First-principles data

crystal	system	theory	remark	Eb (>0 bound) vs. interstitial H at 5.1 Å in GaN, EF = E_VBM(GaN) [eV]	energy gained by moving H from an interstitial site 5.1 Å into GaN to the bound site, EF at the gap centre of GaN [eV]	hydrogen binding energy (> 0 if bound) relative to the interstitial 5.1 Å within GaN, EF at the CBM of GaN [eV]
O on N's site with added H near the interface of Al2O3 on GaN(0001)	at a depth of 6.2 Å in GaN, measured from interface 2 between its N face (000-1) and Al2O3	HSE	one site in one model; the passivant doesn't stay bonded at the defect; not checked against measurements	-0.33	-0.33	0.89